compound	symmetry	functional	remark	enthalpy of formation [eV/atom]
MgCu₂SiSSe₃	Cm, no. 8	DFT (PBEsol)	-	-0.57
ScHfIr2	I4/mmm	DFT (PBEsol)	-	-0.95
Fe₄RuIrAl₆	I4/mmm, no. 139	DFT (PBEsol)	-	-0.51
WMoS₄	P-6m2, no. 187	DFT-LDA	doubtful: it includes the strain energy of another functional's geometry	-1.07
NaCaP	P4/nmm	r2SCAN meta-GGA	-	-0.96
WHf₃S₈	P-6m2, no. 187	r2SCAN+rVV10	-	-1.41
HfTi₂GeO₈	C2/m, no. 12	DFT-LDA	doubtful: it includes the strain energy of another functional's geometry	-3.17
RuPt₄	R-3m, no. 166	rMS-RPBEl	-	-0.01